Calculated properties

When rhombohedral Ca2BiCl (R-3m) (gap: own, wavelength: 2000, thickness: 500) is calculated with r²SCAN+rVV10 with independent particles and r²SCAN+rVV10's gap, at long wavelengths, the long-wavelength refractive index (IPA) is 2.72 and the independent-particle birefringence Δn in the long-wavelength limit is 0.056.